Within RPBE//rev-vdW-DF2, RhCl(CO)2(ads) → RhCl(CO)(ads) + CO(ads) on Rh(211) (remark: it probably has a faster way to split) is found to have an energy barrier for the surface reaction from the adsorbed initial state of 0.01 eV and an E_TS − E(gas-phase reactant) of -2.62 eV.
Within r2SCAN+rVV10//rev-vdW-DF2, CCHCHCHCO(ads) → CCHCCHCO(ads) + H(ads) on the Co(0001) surface (remark: the same calculation in rev-vdW-DF2 missed its lab check; its magnetic state may differ from rev-vdW-DF2's) is found to have an energy barrier for the surface reaction from the adsorbed initial state of 0.74 eV.
Within rev-vdW-DF2, formation of cyclo[C(CH3)CH2CH2CH2CH2CH2]* and H* from cyclo[CH(CH3)CH2CH2CH2CH2CH2]* on the Mo(110) facet (remark: this method missed its lab check) is found to have an energy barrier for the surface reaction from the adsorbed initial state of 0.92 eV and an E_TS − E(gas-phase reactant) of 0.17 eV.
Within optB88-vdW//rev-vdW-DF2, the reaction SiH2Br* → SiH2* + Br* on Si-terminated hexagonal MoSi2(10-11) (remark: the same calculation in rev-vdW-DF2 missed its lab check) is found to have an energy barrier for the surface reaction from the adsorbed initial state of 0.03 eV.